First-principles data

Calculations on SnGeBi2Sb2Se8 in P2 with DFT-PBE yield an average first-shell bond length around the Se site of 2.941 Å. Calculations on InScAl2Se6 in Cm with DFT-r2SCAN yield an average first-shell bond length around the Se site of 2.524 Å. Calculations on SnSiSe4 in C2 with DFT-PBEsol yield an average first-shell bond length around the Se site of 2.346 Å. With DFT-PBEsol, we obtain for H2InFeSe4 in Pm an average first-shell bond length around the Se site of 2.219 Å. Calculations on InGaAl2Se6 in Pm with DFT-PBEsol yield an average first-shell bond length around the Se site of 2.517 Å. With rVV10, we obtain for WMo3Se12 in Pm an average first-shell bond length around the Se site of 2.444 Å. With PBE+D3(BJ), we obtain for BiSbSe3 in C2/m an average first-shell bond length around the Se site of 2.928 Å. Calculations on TaVSe5 in Pm with DFT-PBE yield an average first-shell bond length around the Se site of 2.629 Å. Calculations on Nb2Se5 in P2/m with DFT-PBEsol yield an average first-shell bond length around the Se site of 2.527 Å. With DFT-PBEsol, we obtain for BaPSe3 in P2_1/c an average first-shell bond length around the Se site of 2.196 Å. Calculations on hafnium(IV) selenide in P2_1/c with DFT-PBE yield an average first-shell bond length around the Se site of 2.746 Å. Calculations on GaAlSe3 in Cm with DFT-PBEsol yield an average first-shell bond length around the Se site of 2.522 Å. Calculations on Ga3AlSe6 in Cm with DFT-PBE yield an average first-shell bond length around the Se site of 2.592 Å. With DFT-PBE, we obtain for Ga2AlInSe6 in Cm an average first-shell bond length around the Se site of 2.559 Å. Calculations on BeCd4Zn3Se8 in Pm with DFT (LDA) yield an average first-shell bond length around the Se site of 2.475 Å. With DFT-PBEsol, we obtain for CuMnV2Se7 in C2 an average first-shell bond length around the Se site of 2.458 Å. Calculations on CdZnNb2Se7 in C2 with DFT-PBEsol yield an average first-shell bond length around the Se site of 2.533 Å. With DFT-r2SCAN, we obtain for LaAlTa2Se8 in C2 an average first-shell bond length around the Se site of 2.526 Å. Calculations on Ta3NbSe10 in Cm with DFT-PBEsol yield an average first-shell bond length around the Se site of 2.524 Å. Calculations on manganese selenophosphate in C2/m with rev-vdW-DF2 yield an average first-shell bond length around the Se site of 2.240 Å. Calculations on NiPSe3 in C2/m with rev-vdW-DF2 yield an average first-shell bond length around the Se site of 2.242 Å. With DFT-PBEsol, we obtain for NbVSe5 in Cm an average first-shell bond length around the Se site of 2.466 Å. Calculations on Pb2TeSe5 in C2/c with DFT-PBEsol yield an average first-shell bond length around the Se site of 2.634 Å. Calculations on molybdenum triselenide in P2_1/m with rVV10 yield an average first-shell bond length around the Se site of 2.435 Å.